When monoclinic (P21/c) Hf0.5Zr0.5O2 with La on 6.25% of the cation sites and compensating vacancies on 1.56% of the O sites (clamped to the polar phase's (111) plane at +3% biaxial strain, in its own lowest orientation, one quasi-random Hf15Zr15La2O63 cell) is calculated with r2SCAN+rVV10, the mean net Bader charge of La is 2.14 e, the mean net Bader charge of Hf is 2.72 e, the mean net Bader charge of Zr is 2.67 e and the mean net Bader charge of O is -1.35 e.